[r2SCAN meta-GGA] BaZnSbP (Imm2): calculated band gap = 0.00 eV
[r2SCAN meta-GGA] Rb2WO4 (Cmcm): electronic permittivity = 2.44, lowest optical vibration at Γ = -31 cm⁻¹, highest vibration at Γ, with the longitudinal shift = 943 cm⁻¹
[r2SCAN+D4] AgBiS2 (R-3m): density-of-states mass of the electrons = 0.44 mₑ, electrons' least distance to the next band, among the states near their edge = 1.50 eV, electron mass in the lightest direction = 0.19 mₑ, electron mass in the heaviest direction = 2.52 mₑ, electrons' distance to the next band at their edge = 1.95 eV, density-of-states mass of the holes = 1.70 mₑ
[r2SCANh] Sc3RuC4 (Immm): net magnetic moment = 0.00 μB per atom
[HSE06, of the electrons alone, at long wavelengths] TlAlF4 (Cmcm): birefringence = 0.110, refractive index = 1.572
[r2SCAN meta-GGA] Be3Al3C3N (R3m): calculated band gap = 1.77 eV
[r2SCAN meta-GGA] BaPt2Cu2 (I4/mmm): volume = 19.8 Å³ per atom
[r2SCAN+rVV10] RbMgBr3 (P6_3/mmc): net magnetic moment = 0.00 μB per atom